DFT results

When NiPt₅Si₂Sn [I4̄m2, #119] (on the lattice of Pt5NiGeSi2) is calculated with vdW-DF2, the average DOS within approximately ±0.2 eV of the Fermi level is 0.326 states/eV per atom. We ran TM on CrB-type SiZr and found that its average DOS within approximately ±0.2 eV of the Fermi level is 0.281 states/eV per atom and its mean Fermi velocity ⟨v_F⟩ is 4.768 10⁵ m/s.